Calculated properties

| compound | case | theory | remark | result |
|---|---|---|---|---|
| O vacancy with added OH near the interface of nitrided SiO2 on the polar faces of 4H-SiC | nitrided SiO2/4H-SiC(0001) Si-face interface 1, 0.9 Å into the amorphous SiO2 | HISS | one site in one model; a lower structure may be missing; not checked against measurements | passivation reaction energy (negative if exothermic) exchanging atoms with H2 molecules and O2 molecules (Fermi level at mid-gap of 4H-SiC) -4.86 eV; passivation reaction energy (negative if exothermic) from H2O, releasing 1/2 H2 (Fermi level at mid-gap of 4H-SiC) -2.10 eV |
| regular Si-Si bond with added H and OH near the interface of SiO2 on Si(001) | 0.2 Å from interface 2 on the amorphous SiO2 side | DFT-HSE06 | one site in one model; a lower structure may be missing; its depth differs with its charge; not checked against measurements | passivation reaction energy (negative if exothermic) exchanging atoms with H2 molecules and O2 molecules (Fermi level at mid-gap of Si) -2.65 eV; passivation reaction energy (negative if exothermic) from H2O (Fermi level at mid-gap of Si) -0.03 eV |